First-principles data

| Compound | Case | Theory | Remark | Heat of reaction at 298 K (ΔH) [eV] |
|---|---|---|---|---|
| the reaction AlH3(N(CH3)3)(g) + MoO2I2(g) → Mo(s) + 1/2 AlI3(g) + 1/2 AlI(g) + HCN(g) + 2 CO(g) + 11/2 H2(g) | - | ωB97M(2) with measured sublimation enthalpies | the same calculation in ωB97M-V missed its lab check | 3.45 |
| reaction Ru(PhEt)(chd)(g) + 5 CH3CH2OH(g) → Ru(s) + 5 CH3CHO(g) + 7 C2H4(g) | PhEt: ethylbenzene, chd: 1,3-cyclohexadiene | ωB97M-V with measured sublimation enthalpies | this method missed its lab check | 5.01 |